First-principles data

1. Sn5GaMn6Zr (space group P-6m2, #187), neutral tin self-interstitial, 39-atom host supercell, chemical potentials taken from the elemental phases: r2SCAN+rVV10 (remark: doubtful: it includes the strain energy of another functional's geometry) E_f 2.66 eV
2. Ba2Zn4Ga3Si (space group P-4m2), neutral Zn vacancy (site 3 of 3), 30-atom cell, from the pure elements: r²SCAN E_f 0.97 eV
3. Nb3Mo3Al2C4 (space group P3m1), neutral C vacancy (site 4 of 4), 48-atom cell, from the pure elements: SevenNet-0 (machine-learned potential) E_f 0.27 eV
4. Al2In3N5 (space group Imm2, #44), neutral indium self-interstitial, 30-atom host supercell, chemical potentials taken from the elemental phases: r²SCAN E_f 7.83 eV
5. Sn5Cu2AgAu4 (space group P3m1, #156), neutral vacant tin site (site 2 of 5), 36-atom host supercell, chemical potentials taken from the elemental phases: r2SCAN+D3(BJ) (remark: doubtful) E_f 1.18 eV
6. ScYSe2 (space group P4/mmm, #123), neutral yttrium self-interstitial, 32-atom host supercell, chemical potentials taken from the elemental phases: HSE06 (remark: doubtful: it includes the strain energy of another functional's geometry) E_f 2.76 eV
7. TiHf6N7 (space group R-3, #148), neutral vacant nitrogen site (next to 6 Hf), 28-atom host supercell, chemical potentials taken from the elemental phases: r²SCAN (remark: doubtful) E_f 3.52 eV
8. In2PSb (space group P3m1), neutral Sb vacancy (site 1 of 3), 36-atom cell, from the pure elements: PBEsol E_f 1.75 eV
9. OsClBr3 (space group Cc, #9), neutral vacant osmium site, 30-atom host supercell, chemical potentials taken from the elemental phases: mBEEF (remark: doubtful: it includes the strain energy of another functional's geometry) E_f 0.43 eV
10. ZnGa2SnN4 (space group I-4), neutral O interstitial, 40-atom cell, from the pure elements: HSE06 (remark: doubtful: it includes the strain energy of another functional's geometry) E_f 1.55 eV
11. Hf4SnC2Bi (space group P-6m2, #187), neutral bismuth on the hafnium site (site 1 of 2), 32-atom host supercell, chemical potentials taken from the elemental phases: PBEsol E_f 4.85 eV
12. VFePt2 (space group P4/mmm), neutral V-on-Fe antisite, 32-atom cell, from the pure elements: PET-OMat-S (machine-learned potential) E_f -0.36 eV
13. ScPd5Si (space group P4/mmm), neutral Sc vacancy, 28-atom cell, from the pure elements: r²SCAN E_f 5.09 eV
14. Ti2FeLiO6 (space group R3, #146), neutral vacant oxygen site (site 1 of 2), 40-atom host supercell, chemical potentials taken from the elemental phases: PBEsol (remark: not the ground state) E_f 3.80 eV
15. Sn2CdMg3O6 (space group Pm, #6), neutral vacant magnesium site (site 1 of 3), 24-atom host supercell, chemical potentials taken from the elemental phases: r2SCAN+D3(BJ) E_f 3.69 eV
16. Ca6Mg2N (space group Fm-3m), neutral Ca vacancy, 36-atom cell, from the pure elements: HSE06 (remark: doubtful: it includes the strain energy of another functional's geometry) E_f 1.28 eV